Relaxed structures from a DFT study of one N atom on free-standing graphene with a divacancy whose 4 rim atoms each carry one H

They can include metastable forms, forms that only their symmetry keeps from distorting, and reference structures, such as a clean host or a free molecule. Many lattices were held, and may come from another functional. Learned potentials proposed many of the starting structures, and made any amorphous part.

A sheet (70 C, 4 H and 1 N atoms, net moment 1 μB), relaxed in r2SCAN+rVV10:
75
Lattice="14.7365 0 0 -7.3683 12.7622 0 0 0 14" pbc="T T F"
H 13.723 0.111 6.077
H -6.676 11.946 6.064
C 5.442 12.353 6.312
C 5.455 10.978 6.386
C 11.656 0.345 6.6
C 5.521 8.128 6.643
C 4.278 8.846 6.648
C 6.742 8.808 6.634
C 4.255 10.26 6.56
C 6.716 10.262 6.644
C 3.043 10.981 6.626
C 7.977 11.013 6.62
C 6.757 6.017 6.749
C 5.525 6.716 6.718
C 7.983 6.724 6.737
C 3.062 8.147 6.742
C 7.971 8.14 6.692
C 1.821 10.274 6.731
C 3.054 12.402 6.665
C 9.204 0.351 6.776
C 9.22 1.764 6.801
C 7.99 2.476 6.832
C 10.461 2.465 6.844
C 7.988 3.892 6.823
C 6.762 4.598 6.815
C 9.222 4.601 6.83
C 4.294 6.018 6.807
C 9.216 6.017 6.801
C 3.068 6.728 6.821
C 10.44 6.731 6.841
C -4.3 8.153 6.849
C 1.831 8.861 6.773
C 9.216 8.868 6.77
C -5.497 10.271 6.797
C 0.599 10.989 6.814
C 0.605 12.405 6.824
C 6.752 0.353 6.889
C 6.76 1.773 6.884
C 11.687 1.755 6.852
C 5.537 2.485 6.948
C 5.534 3.896 6.888
C 10.45 3.892 6.876
C 4.302 4.608 6.907
C 11.672 4.607 6.907
C -3.071 6.025 6.887
C 1.844 6.028 6.926
C -1.843 6.739 6.912
C 0.61 6.739 6.919
C -1.846 8.155 6.898
C 0.605 8.154 6.857
C -3.078 8.867 6.9
C -0.622 8.863 6.883
C -0.626 10.283 6.886
C -1.834 3.903 7.015
C 3.081 3.913 7.046
C -0.614 6.034 6.962
C -3.081 10.285 6.973
C -4.311 10.994 7.026
C -1.848 10.994 6.958
C -1.843 12.411 6.959
C 4.305 0.365 7.076
C 4.309 1.782 7.079
C 12.914 2.482 7.107
C -0.61 4.614 7.058
C 1.85 4.621 7.05
C 3.09 2.502 7.179
C 0.622 3.919 7.165
C -4.291 12.432 7.234
C 1.887 1.805 7.443
C 0.617 2.522 7.412
C -0.611 1.864 7.459
C 1.943 0.421 7.573
H 14.107 0.826 7.753
N 7.225 10.994 7.864
H -6.301 12.677 7.936

A sheet (70 C, 4 H and 1 N atoms, net moment 1 μB), relaxed in r2SCAN+rVV10:
75
Lattice="14.7365 0 0 -7.3683 12.7622 0 0 0 14" pbc="T T F"
H -6.753 11.945 5.982
H 13.697 0.209 6.131
C 7.971 10.896 6.223
C 6.743 10.227 6.251
C 5.497 10.93 6.306
C 6.743 8.817 6.425
C 5.515 8.122 6.509
C 7.977 8.129 6.534
C 4.286 8.836 6.523
C -5.554 10.274 6.531
C 4.293 10.257 6.505
C 5.523 6.712 6.626
C 7.983 6.712 6.642
C 3.061 8.142 6.626
C 9.198 8.847 6.594
C 5.553 12.361 6.58
C 4.296 6.016 6.72
C 6.757 6.007 6.671
C 9.211 6.013 6.743
C 3.068 6.73 6.712
C -4.311 8.15 6.703
C 0.601 8.159 6.721
C -3.091 8.87 6.721
C -0.629 8.868 6.738
C 1.828 8.859 6.658
C 1.826 10.274 6.679
C 0.6 10.985 6.746
C 3.055 10.982 6.686
C 6.75 0.35 6.829
C 5.532 3.891 6.837
C 7.993 3.888 6.824
C 4.302 4.602 6.837
C 6.765 4.592 6.772
C 9.221 4.596 6.829
C -3.074 6.033 6.836
C 1.838 6.032 6.82
C -1.852 6.746 6.82
C 0.607 6.742 6.802
C 10.434 6.732 6.757
C -1.861 8.164 6.752
C -3.106 10.297 6.76
C -0.635 10.283 6.755
C -4.333 11.007 6.78
C -1.862 10.996 6.8
C -1.852 12.41 6.842
C 0.605 12.399 6.797
C 9.209 0.335 6.863
C 6.762 1.764 6.858
C 9.224 1.757 6.908
C 5.536 2.478 6.894
C 8.002 2.465 6.862
C 10.451 3.896 6.931
C 11.669 4.616 6.942
C -0.619 6.044 6.885
C 3.043 12.367 6.87
C 4.295 0.359 6.956
C 4.303 1.776 6.992
C 10.47 2.469 6.989
C 3.079 3.909 6.972
C -0.611 4.634 7.048
C 1.846 4.627 6.97
C -4.313 12.422 7.042
C 11.684 0.302 7.092
C 11.69 1.789 7.147
C 3.086 2.499 7.094
C -1.84 3.927 7.093
C 0.624 3.94 7.129
C 12.906 2.52 7.316
C 1.915 0.409 7.395
C 1.877 1.796 7.356
C 0.625 2.547 7.418
C -0.588 1.925 7.627
H -6.346 12.637 7.683
H 14.144 0.92 8.018
N 5.296 12.465 8.012

A sheet (70 C, 4 H and 1 N atoms, net moment 3 μB), relaxed in r2SCAN+rVV10:
75
Lattice="14.7365 0 0 -7.3683 12.7622 0 0 0 14" pbc="T T F"
H 13.695 0.136 4.819
H -6.738 11.931 4.806
C 6.748 10.24 5.14
C 7.974 10.89 5.084
C 5.485 10.969 5.141
C 5.436 12.356 5.09
C 11.659 0.333 5.424
C 6.738 8.835 5.36
C -5.55 10.268 5.418
C 4.273 10.258 5.362
C 5.511 8.132 5.454
C 7.97 8.136 5.457
C 4.278 8.844 5.455
C 9.196 8.846 5.501
C 3.053 10.975 5.46
C 3.055 12.392 5.503
C 9.201 0.342 5.606
C 9.211 1.757 5.629
C 6.748 6.013 5.587
C 9.203 6.012 5.622
C 5.516 6.723 5.564
C 7.973 6.717 5.554
C 10.428 6.725 5.64
C -4.313 8.145 5.607
C 3.055 8.144 5.568
C -3.092 8.86 5.631
C 1.825 8.856 5.592
C 1.822 10.269 5.557
C 0.596 10.981 5.623
C 0.602 12.399 5.637
C 6.746 0.348 5.684
C 6.752 1.765 5.697
C 11.679 1.752 5.673
C 7.983 2.469 5.66
C 10.453 2.46 5.669
C 5.523 3.891 5.72
C 7.979 3.888 5.659
C 10.44 3.887 5.703
C 4.292 4.603 5.74
C 6.752 4.596 5.655
C 9.21 4.594 5.662
C 11.66 4.602 5.726
C -3.081 6.021 5.691
C 1.831 6.024 5.745
C 4.287 6.019 5.652
C -1.856 6.735 5.706
C 0.599 6.734 5.728
C 3.06 6.727 5.654
C -1.863 8.153 5.667
C 0.595 8.151 5.662
C -0.632 8.859 5.665
C -3.105 10.287 5.665
C -0.635 10.278 5.663
C -4.331 10.995 5.667
C -1.863 10.989 5.699
C -1.853 12.404 5.718
C 4.294 0.355 5.822
C 5.526 2.478 5.758
C -1.848 3.901 5.831
C -0.626 6.03 5.768
C 4.295 1.772 5.856
C 12.897 2.48 5.922
C 3.069 3.902 5.852
C -0.622 4.611 5.867
C 1.836 4.614 5.855
C -4.309 12.414 5.913
C 3.074 2.489 5.95
C 0.609 3.912 5.958
C 1.863 1.779 6.183
C 0.6 2.509 6.19
C 1.916 0.392 6.253
C -0.626 1.86 6.261
H -6.336 12.612 6.55
H 14.087 0.824 6.558
N 1.368 1.745 9.194

A sheet (70 C, 4 H and 1 N atoms, net moment 1 μB), relaxed in r2SCAN+rVV10:
75
Lattice="14.7365 0 0 -7.3683 12.7622 0 0 0 14" pbc="T T F"
H 13.609 0.178 5.733
C 5.472 12.419 6.296
H -6.781 11.983 6.617
C 6.749 10.266 6.842
C 7.953 10.927 6.834
C 5.466 11.026 6.804
C 4.27 8.855 6.947
C 4.232 10.246 6.862
C 5.514 8.14 6.988
C 6.738 8.852 6.975
C 1.8 10.258 7.044
C 3.021 10.956 6.959
C 3.041 12.363 7.039
C 9.218 0.327 7.114
C 11.723 0.262 7.085
C 4.296 6.026 7.148
C 6.761 6.022 7.117
C 3.064 6.733 7.149
C 5.525 6.735 7.077
C 7.983 6.727 7.116
C 3.046 8.144 7.05
C 7.972 8.151 7.062
C 1.815 8.847 7.079
C 9.197 8.864 7.132
C -5.55 10.287 7.106
C 0.584 10.979 7.123
C 0.604 12.393 7.134
C 6.755 0.349 7.198
C 6.769 1.769 7.211
C 9.233 1.753 7.168
C 10.488 2.443 7.244
C 8.01 2.466 7.184
C 5.541 3.899 7.227
C 7.999 3.89 7.188
C 4.308 4.614 7.244
C 6.771 4.602 7.172
C 9.229 4.592 7.211
C 9.214 6.015 7.187
C 10.435 6.731 7.228
C 0.588 8.148 7.176
C -4.312 8.153 7.214
C -1.864 8.156 7.24
C -3.094 8.868 7.234
C -0.637 8.86 7.204
C -0.644 10.279 7.194
C 11.717 1.742 7.316
C 5.548 2.485 7.274
C 10.461 3.878 7.269
C 11.674 4.602 7.317
C -3.075 6.025 7.281
C -0.622 6.034 7.328
C 1.84 6.034 7.264
C -1.853 6.739 7.283
C 0.602 6.736 7.258
C -3.105 10.294 7.278
C -4.329 11.006 7.325
C -1.863 10.994 7.263
C -1.845 12.411 7.264
C 4.307 0.367 7.388
C 4.317 1.784 7.394
C -1.833 3.905 7.425
C 3.087 3.917 7.375
C -0.609 4.619 7.439
C 1.855 4.63 7.397
C 3.1 2.505 7.492
C 12.926 2.48 7.507
C 0.632 3.934 7.525
C -4.293 12.433 7.544
C 0.636 2.534 7.734
C 1.896 1.806 7.755
C -0.569 1.865 7.758
N 5.503 12.233 7.758
C 1.947 0.424 7.898
H 14.169 0.81 7.954
H -6.294 12.671 8.267

A sheet (70 C, 4 H and 1 N atoms, net moment 3 μB), relaxed in r2SCAN+rVV10:
75
Lattice="14.7365 0 0 -7.3683 12.7622 0 0 0 14" pbc="T T F"
H 13.35 0.061 5.423
H -6.726 11.923 5.891
C 8 10.893 6.204
C 6.763 10.251 6.358
C 5.554 10.981 6.43
C 5.611 12.497 6.422
C 7.986 8.134 6.532
C 6.756 8.834 6.497
C -5.521 10.259 6.473
C 4.33 10.286 6.517
C 3.083 10.984 6.548
C 6.762 0.344 6.603
C 9.21 0.352 6.59
C 11.64 0.378 6.591
C 6.753 1.763 6.607
C 9.201 1.768 6.594
C 7.975 2.475 6.591
C 10.416 2.486 6.646
C 7.976 3.891 6.602
C 6.75 4.598 6.611
C 9.201 4.602 6.62
C 6.752 6.013 6.595
C 9.208 6.015 6.613
C 5.525 6.718 6.606
C 7.981 6.72 6.578
C 10.439 6.72 6.642
C -4.293 8.136 6.626
C 3.079 8.141 6.623
C 5.529 8.136 6.562
C -3.063 8.844 6.631
C 1.852 8.848 6.631
C 9.217 8.838 6.558
C 4.31 8.855 6.561
C -3.067 10.268 6.642
C -0.603 10.266 6.638
C 1.862 10.273 6.591
C -1.832 10.975 6.649
C 0.625 10.979 6.606
C -1.829 12.395 6.635
C 0.622 12.398 6.592
C 3.081 12.413 6.566
C 4.321 0.344 6.724
C 4.306 1.761 6.748
C 11.643 1.779 6.717
C 5.528 2.471 6.66
C 5.525 3.888 6.65
C 10.427 3.896 6.659
C 4.298 4.594 6.69
C 11.657 4.597 6.707
C -3.07 6.012 6.688
C 4.299 6.01 6.657
C -1.838 6.715 6.719
C 3.071 6.718 6.677
C -1.835 8.134 6.67
C 0.624 8.134 6.682
C -0.605 8.845 6.666
C -4.291 10.976 6.656
C 3.082 2.472 6.847
C -1.86 3.878 6.843
C 3.073 3.882 6.784
C 1.839 4.577 6.831
C -0.61 5.995 6.797
C 1.843 6 6.753
C 0.619 6.714 6.752
C 12.845 2.482 6.914
C -0.617 4.583 6.903
C -4.271 12.398 6.859
C 0.612 3.845 6.96
C 1.869 1.752 7.086
C 0.629 2.438 7.132
C 1.961 0.357 7.22
N 13.931 0.281 7.397
C -0.712 1.742 7.478
H -6.276 12.601 7.589
H -0.776 1.904 8.577

A sheet (70 C, 4 H and 1 N atoms, net moment 1 μB), relaxed in r2SCAN+rVV10:
75
Lattice="14.7365 0 0 -7.3683 12.7622 0 0 0 14" pbc="T T F"
H 14.236 0.707 5.571
H -6.671 11.884 6.054
C 8.017 10.869 6.383
N 14.018 0.482 6.54
C 6.769 10.262 6.515
C 5.53 11.02 6.57
C 6.747 8.851 6.716
C -5.523 10.242 6.737
C 4.303 10.293 6.716
C 5.487 12.438 6.668
C 5.517 8.146 6.78
C 7.972 8.139 6.802
C 4.294 8.864 6.769
C 3.068 10.984 6.838
C 11.647 0.346 6.916
C 7.967 3.892 6.942
C 6.742 4.601 6.923
C 4.289 6.019 6.909
C 6.742 6.017 6.88
C 9.194 6.016 6.941
C 3.062 6.726 6.921
C 5.515 6.73 6.856
C 7.969 6.723 6.875
C -4.303 8.132 6.948
C 3.067 8.149 6.861
C 9.207 8.832 6.851
C 1.835 8.851 6.898
C 1.836 10.268 6.892
C 0.609 10.975 6.944
C 3.057 12.397 6.922
C 4.303 0.344 7.038
C 6.748 0.344 6.956
C 9.196 0.344 6.957
C 6.744 1.762 6.959
C 9.19 1.764 6.957
C 11.64 1.782 7.019
C 5.519 2.474 6.986
C 7.968 2.472 6.95
C 10.413 2.48 6.982
C 3.064 3.889 7.039
C 5.515 3.891 6.954
C 10.418 3.894 6.999
C 4.29 4.601 6.961
C 9.19 4.602 6.962
C 11.643 4.6 7.036
C -3.083 6.015 7.014
C 1.833 6.009 7
C -1.854 6.719 7.022
C 0.607 6.718 7.008
C 10.427 6.72 6.972
C -1.851 8.136 6.986
C 0.607 8.137 6.96
C -3.078 8.843 6.957
C -0.62 8.847 6.975
C -3.082 10.268 6.967
C -0.62 10.265 6.97
C -4.306 10.973 6.952
C -1.848 10.976 6.986
C -1.846 12.395 6.974
C 0.606 12.396 6.95
C 4.296 1.764 7.054
C 3.074 2.478 7.111
C -1.871 3.888 7.123
C -0.628 4.592 7.131
C 1.832 4.588 7.069
C -0.623 6 7.058
C -4.294 12.398 7.146
C 12.833 2.492 7.163
C 0.603 3.859 7.157
C 1.854 1.763 7.298
C 0.617 2.454 7.272
C -0.678 1.677 7.397
C 1.926 0.368 7.46
H -6.321 12.607 7.791
H -0.731 1.277 8.429

A sheet (70 C, 4 H and 1 N atoms, net moment 1 μB), relaxed in r2SCAN+rVV10:
75
Lattice="14.7365 0 0 -7.3683 12.7622 0 0 0 14" pbc="T T F"
N 0.468 2.935 5.82
H -0.516 1.083 5.964
C -0.538 2.034 6.481
H -6.774 11.893 6.604
C 12.876 2.544 6.922
C 0.575 3.902 6.999
C 7.967 10.882 6.973
C 11.68 0.335 7.102
C 11.703 1.785 7.076
C 1.85 4.614 7.106
C 6.749 10.234 7.112
C 4.279 10.255 7.099
C 3.062 10.978 7.115
C 5.504 10.96 7.11
C 3.071 12.398 7.096
C 9.214 0.347 7.156
C 9.226 1.766 7.216
C 0.674 2.433 7.222
C 10.456 2.48 7.207
C -1.882 3.935 7.156
C 3.063 3.897 7.168
C -0.665 4.643 7.206
C 4.295 4.599 7.207
C 1.834 6.016 7.169
C 4.289 6.013 7.202
C 0.601 6.736 7.232
C 3.063 6.723 7.185
C 0.601 8.145 7.247
C 3.058 8.139 7.172
C 5.511 8.129 7.231
C 4.282 8.839 7.152
C 1.831 8.855 7.19
C 1.831 10.269 7.174
C 0.608 10.982 7.227
C 5.479 12.344 7.214
C 0.618 12.401 7.213
C 6.761 0.347 7.274
C 6.767 1.766 7.278
C 3.099 2.475 7.314
C 5.543 2.476 7.296
C 7.995 2.473 7.267
C 5.526 3.891 7.263
C 7.98 3.891 7.303
C 10.429 3.897 7.285
C 6.751 4.598 7.293
C 9.2 4.602 7.333
C 11.637 4.624 7.303
C -0.638 6.032 7.289
C 6.747 6.013 7.299
C 5.516 6.719 7.25
C 7.971 6.719 7.347
C 7.97 8.136 7.328
C 6.74 8.829 7.256
C -0.626 8.861 7.313
C -5.546 10.268 7.273
C -0.622 10.275 7.309
C -1.834 12.402 7.349
C 4.313 0.352 7.432
C 4.318 1.77 7.365
C -3.09 6.037 7.388
C 9.198 6.017 7.381
C -1.866 6.745 7.363
C 10.42 6.737 7.422
C -4.313 8.151 7.431
C -1.86 8.159 7.369
C -3.087 8.864 7.402
C 9.194 8.851 7.375
C -3.088 10.286 7.409
C -4.312 10.992 7.435
C -1.848 10.987 7.374
H 13.769 0.08 7.454
C 1.909 1.754 7.521
C -4.28 12.413 7.587
C 1.932 0.417 7.823
H -6.341 12.716 8.18

A sheet (70 C, 4 H and 1 N atoms, net moment 1 μB), relaxed in r2SCAN+rVV10:
75
Lattice="14.7365 0 0 -7.3683 12.7622 0 0 0 14" pbc="T T F"
H 8.093 11.425 5.612
H 13.652 0.18 6.287
C 8.058 11.068 6.668
C 5.442 12.393 6.682
C 6.761 10.299 6.827
C 5.525 10.994 6.826
C 6.774 8.894 6.938
C 9.25 8.866 6.949
C -5.45 10.261 6.915
C 11.667 0.359 7.025
C 7.999 6.753 7.031
C -4.265 8.153 7.034
C 5.546 8.165 7.04
C 8.005 8.162 6.951
C 4.306 10.277 7.026
C 7.996 3.907 7.148
C 9.226 4.619 7.12
C 11.679 4.62 7.141
C -3.05 6.032 7.102
C 6.77 6.035 7.098
C 9.23 6.035 7.063
C -1.816 6.734 7.135
C 5.544 6.743 7.109
C 10.461 6.737 7.059
C -1.811 8.148 7.12
C -3.039 8.857 7.079
C 4.315 8.864 7.083
C -3.033 10.271 7.11
C -4.259 10.973 7.068
C 3.083 10.99 7.095
C 3.073 12.41 7.128
C 4.321 0.355 7.217
C 6.771 0.357 7.195
C 9.222 0.359 7.186
C 6.768 1.778 7.2
C 9.222 1.778 7.164
C 11.678 1.784 7.217
C 5.539 2.484 7.248
C 7.995 2.489 7.169
C 10.454 2.488 7.178
C 5.542 3.901 7.233
C 10.452 3.911 7.156
C 6.769 4.616 7.159
C -0.59 6.027 7.21
C 1.862 6.018 7.245
C 4.315 6.025 7.194
C 0.636 6.732 7.212
C 3.089 6.731 7.202
C 0.637 8.149 7.179
C 3.088 8.15 7.157
C -0.588 8.858 7.156
C 1.864 8.86 7.164
C -0.589 10.279 7.167
C 1.86 10.278 7.15
C -1.812 10.988 7.158
C 0.635 10.99 7.177
C -4.262 12.405 7.191
C -1.817 12.407 7.178
C 0.629 12.409 7.192
C 4.311 1.769 7.306
C -1.832 3.921 7.252
C -0.595 4.611 7.294
C 1.859 4.6 7.326
C 4.31 4.602 7.264
C 1.885 0.305 7.437
C 3.073 2.455 7.424
C 12.892 2.519 7.425
C 0.628 3.895 7.39
C 3.083 3.884 7.358
C 1.845 1.729 7.57
C 0.608 2.486 7.634
N -6.576 12.235 7.556
H 7.284 12.688 7.694
C -0.652 1.908 7.833
H 13.96 0.993 8.388

A sheet (70 C, 4 H and 1 N atoms, net moment 1 μB), relaxed in r2SCAN+rVV10:
75
Lattice="14.7365 0 0 -7.3683 12.7622 0 0 0 14" pbc="T T F"
H 14.277 0.679 5.576
H -6.666 11.882 6.04
C 8.018 10.868 6.371
N 14.019 0.478 6.54
C 6.77 10.262 6.503
C 5.531 11.019 6.556
C 6.748 8.851 6.703
C -5.522 10.241 6.726
C 4.304 10.292 6.701
C 5.488 12.437 6.657
C 5.516 6.73 6.841
C 3.068 8.148 6.844
C 5.518 8.146 6.765
C 7.973 8.139 6.79
C 9.208 8.832 6.84
C 4.294 8.863 6.753
C 3.069 10.983 6.823
C 6.749 0.343 6.942
C 9.197 0.344 6.944
C 11.648 0.345 6.905
C 6.745 1.761 6.945
C 9.192 1.763 6.945
C 7.969 2.472 6.937
C 5.516 3.891 6.938
C 7.968 3.892 6.929
C 4.291 4.601 6.944
C 6.743 4.601 6.909
C 9.191 4.602 6.949
C 4.29 6.019 6.893
C 6.743 6.017 6.867
C 9.195 6.016 6.929
C 3.063 6.726 6.904
C 7.97 6.722 6.863
C -4.302 8.131 6.937
C 0.608 8.137 6.943
C -3.077 8.843 6.944
C 1.836 8.851 6.881
C 1.837 10.268 6.877
C -4.304 10.973 6.939
C 0.61 10.975 6.929
C 0.607 12.395 6.936
C 3.058 12.396 6.909
C 4.304 0.344 7.023
C 4.297 1.763 7.038
C 11.641 1.781 7.007
C 5.52 2.473 6.97
C 10.414 2.479 6.97
C 3.065 3.889 7.022
C 10.419 3.894 6.987
C 11.644 4.6 7.022
C -3.083 6.015 7
C -0.622 6 7.042
C 1.834 6.008 6.983
C -1.853 6.718 7.007
C 0.608 6.718 6.991
C 10.428 6.72 6.96
C -1.85 8.135 6.971
C -0.619 8.847 6.959
C -3.081 10.268 6.954
C -0.619 10.264 6.955
C -1.847 10.975 6.971
C -1.845 12.394 6.959
C 3.075 2.477 7.094
C -1.87 3.888 7.108
C 0.604 3.859 7.141
C -0.627 4.591 7.115
C 1.833 4.588 7.052
C -4.293 12.397 7.133
C 12.834 2.493 7.15
C 1.855 1.763 7.284
C 0.618 2.454 7.257
C 1.928 0.368 7.447
C -0.678 1.678 7.388
H -6.319 12.607 7.781
H -0.73 1.288 8.424
